Within OFR2, the (10-10) surface of Pd6Sn2Si [P-62m] (18.0 Å film) is found to have a density of states within about 0.2 eV of the Fermi level of 0.281 states/eV per atom.

Within SOGGA, the (100) surface of VW8 [I4/mmm] (18.8 Å film) is found to have a density of states within about 0.2 eV of the Fermi level of 0.637 states/eV per atom.